Computed values

Calculations on Ca₃PN [Pnma] with DFT-HSE06 yield a calculated min. direct gap of 2.10 eV and a calculated band gap including spin-orbit coupling of 2.10 eV.

With DFT-r2SCAN, we obtain for MgPd6As2 [C2/m] a lightness in the CIE L*a*b* color space of 76, a colour parameter a* of 4, a CIE 1976 b* coordinate of 4 and a CIE 1976 a,b chroma of 5.

Calculations on ThTc2Si2 [I4/mmm] with DFT-r2SCAN yield a shear modulus μ of 31.1 GPa, an elastic modulus of 87.6 GPa, a Poisson's coefficient ν of 0.41, a volumetric mass density of 9.04 g/cc, a bulk modulus B of 157 GPa and an A_U of 4.4.

With DFT-r2SCAN, we obtain for LaMgGa2Al2 [P-3m1] a V_zz(Al) of 0.92 ×10²¹ V/m², an EFG asymmetry parameter η at the Al site of 0.00, an absolute value of the nuclear quadrupole coupling constant of aluminum of 3.25 MHz and a highest NQR transition frequency for Al of 0.974 MHz.